amorphous InGaZnO4 (cooled at 3 K/ps), Zn atom (bonded to 4 O; 2.04 Å from the defect) at an O vacancy (charge 0; the missing O was bonded to 2 In and 1 Zn; nearest metals In at 1.8 Å, In at 1.9 Å, Zn at 2.0 Å, Ga at 3.0 Å and Zn at 3.4 Å)
functional: DFT-r2SCAN
remark: such values missed their lab check; a learned potential made the glass
quadrupole coupling C_Q of ⁶⁷Zn: 27.9 MHz
field-gradient asymmetry η: 0.87